Q: What does r²SCAN+SOC give for Ag at the Ta position in AlB2-type TaB2 [P6/mmm, No. 191] (1 in every 24 substituted) (remark: doubtful)?
A: The energy of substitution is 4.2 eV.

Task: estimate the r²SCAN result for Ge at the Ga position (site 3 of 5) in triclinic Rh3Ga5 [P-1, No. 2] (1 in every 20 substituted).
Answer: energy of substitution 0.5 eV